formula & space group & case & functional & remark & result & measured \\
\hline
InTiPt$_{6}$ & P4/mmm & - & r²SCAN & - & density of electronic states g(E) within roughly 0.2 eV on either side of the Fermi level 0.508 states/eV per atom & - \\
AgCuPS4 & I-4 & -3% biaxial strain in the (001) plane & DFT-LDA & - & density of electronic states g(E) within roughly 0.2 eV on either side of the Fermi level 0.864 states/eV per atom; ΔE vs. the undeformed cell 2.044 meV atom⁻¹; ⟨σ$_{∥}$⟩ (tension positive) -0.207 GPa & - \\
La$_{4}$IrZn$_{3}$ & P4/mmm & - & GGA-PBEsol & - & density of electronic states g(E) within roughly 0.2 eV on either side of the Fermi level 0.824 states/eV per atom; Hill shear modulus 21.69 GPa; VRH-averaged elastic modulus E 58.47 GPa; single-crystal elastic constant C11 103.9 GPa; single-crystal elastic constant C12 39.26 GPa; single-crystal elastic constant C13 51.33 GPa & - \\
Sr$_{3}$InO & Pm$\bar{3}$m & - & GGA-PBEsol & - & density of electronic states g(E) within roughly 0.2 eV on either side of the Fermi level 0.978 states/eV per atom; Hill shear modulus 17.72 GPa; VRH-averaged elastic modulus E 46.68 GPa; single-crystal elastic constant C11 51.07 GPa; single-crystal elastic constant C12 38.37 GPa; single-crystal elastic constant C44 34.14 GPa & - \\
Ti$_{3}$Si & I4/mmm & with the lattice vectors of Ti$_{3}$Ge & MS2 & - & density of electronic states g(E) within roughly 0.2 eV on either side of the Fermi level 0.852 states/eV per atom; average Fermi velocity 2.712 10⁵ m/s & - \\
CdSn$_{3}$O$_{4}$ & Amm2 & (001) plane strained biaxially by +2%, remaining dimensions unchanged & r2SCAN+rVV10 & - & density of electronic states g(E) within roughly 0.2 eV on either side of the Fermi level 0.030 states/eV per atom & - \\
AlLaCu & P4/nmm & - & GGA-PBEsol & - & density of electronic states g(E) within roughly 0.2 eV on either side of the Fermi level 0.651 states/eV per atom; Hill shear modulus 18.91 GPa; VRH-averaged elastic modulus E 51.29 GPa; single-crystal elastic constant C11 120.5 GPa; single-crystal elastic constant C12 18.20 GPa; single-crystal elastic constant C13 45.14 GPa & - \\
Pd$_{3}$InSnBi & R3 & with the lattice vectors of Au$_{3}$InSnBi & r²SCAN & - & density of electronic states g(E) within roughly 0.2 eV on either side of the Fermi level 0.399 states/eV per atom & - \\
CaAuAgGe$_{2}$ & I$\bar{4}$m2 & with the lattice vectors of CaAuCuGe$_{2}$ & HSE & - & density of electronic states g(E) within roughly 0.2 eV on either side of the Fermi level 0.242 states/eV per atom & - \\
TiWGe$_{2}$Si$_{2}$ & F222 & - & BEEF-vdW & - & density of electronic states g(E) within roughly 0.2 eV on either side of the Fermi level 0.428 states/eV per atom & - \\
CaAgLaGa & F$\bar{4}$3m & - & HSE & - & density of electronic states g(E) within roughly 0.2 eV on either side of the Fermi level 0.514 states/eV per atom; average Fermi velocity 5.262 10⁵ m/s & - \\
NbCu$_{5}$ & F$\bar{4}$3m & with the lattice vectors of ZrCu$_{5}$ & r2SCAN+SOC & - & density of electronic states g(E) within roughly 0.2 eV on either side of the Fermi level 0.509 states/eV per atom & - \\
CaMn2As2 & P-3m1 & - & r²SCAN & not the ground state & density of electronic states g(E) within roughly 0.2 eV on either side of the Fermi level 0.287 states/eV per atom; spin polarization around the Fermi energy -52.16 %; largest atomic spin magnetic moment 4.454 Bohr magnetons & - \\
YZn2 & P-62m & - & HSE & - & density of electronic states g(E) within roughly 0.2 eV on either side of the Fermi level 0.498 states/eV per atom & - \\
Ba2SrZn & P4/mmm & - & HSE & - & density of electronic states g(E) within roughly 0.2 eV on either side of the Fermi level 1.217 states/eV per atom; average Fermi velocity 2.147 10⁵ m/s & - \\
Ga$_{4}$SeTe$_{5}$ & R$\bar{3}$m & - & r2SCAN+rVV10 & - & density of electronic states g(E) within roughly 0.2 eV on either side of the Fermi level 0.408 states/eV per atom & - \\
TiRhCu & C2/c & ε$_{biax}$ = +3% in the (010) plane & BLYP & - & density of electronic states g(E) within roughly 0.2 eV on either side of the Fermi level 0.602 states/eV per atom; ΔE vs. the undeformed cell 23.00 meV atom⁻¹; ⟨σ$_{∥}$⟩ (tension positive) 7.418 GPa & - \\
PdSnTe2 & R-3m & - & r²SCAN & - & density of electronic states g(E) within roughly 0.2 eV on either side of the Fermi level 0.540 states/eV per atom; average Fermi velocity 8.349 10⁵ m/s; unscreened plasma energy averaged over polarisation directions 6.633 eV; ħω_p,ab 6.489 eV; ω$_{p}$ ∥ c 6.911 eV; direction-averaged ρλ 10.34 10⁻¹⁶ Ω m² & - \\
BaLa$_{2}$Ni & R3m & - & LAK & - & density of electronic states g(E) within roughly 0.2 eV on either side of the Fermi level 1.160 states/eV per atom; average Fermi velocity 2.009 10⁵ m/s & - \\
Ca$_{2}$PdAu & Fm$\bar{3}$m & ε$_{biax}$ = -1% in the (110) plane & WC & - & density of electronic states g(E) within roughly 0.2 eV on either side of the Fermi level 0.467 states/eV per atom; average Fermi velocity 6.819 10⁵ m/s & - \\
ZrPdSi$_{2}$ & R$\bar{3}$m & - & SG4 & - & density of electronic states g(E) within roughly 0.2 eV on either side of the Fermi level 0.264 states/eV per atom; average Fermi velocity 5.280 10⁵ m/s; unscreened plasma energy averaged over polarisation directions 3.754 eV; ħω_p,ab 3.581 eV; ω$_{p}$ ∥ c 4.078 eV; direction-averaged ρλ 20.96 10⁻¹⁶ Ω m² & - \\
ScAg$_{2}$Al$_{3}$ & P6/mmm & - & LDA (VWN) & - & density of electronic states g(E) within roughly 0.2 eV on either side of the Fermi level 0.296 states/eV per atom & - \\
RuCo2Al3 & P4/mmm & - & AM05 & - & density of electronic states g(E) within roughly 0.2 eV on either side of the Fermi level 0.437 states/eV per atom & - \\
cubic strontium ferrate(IV) & - & uniaxial strain ε = +1.5% along [001] & HSE & - & density of electronic states g(E) within roughly 0.2 eV on either side of the Fermi level 0.079 states/eV per atom; spin polarization around the Fermi energy 100 %; largest atomic spin magnetic moment 3.642 Bohr magnetons; ΔE vs. the undeformed cell 1.673 meV atom⁻¹; tension-positive uniaxial stress 3.093 GPa & unstrained SrFeO3 (cubic perovskite, Pm-3m): ordered moment = 2.7 μB (for Fe, spiral order, near-stoichiometric oxygen) \\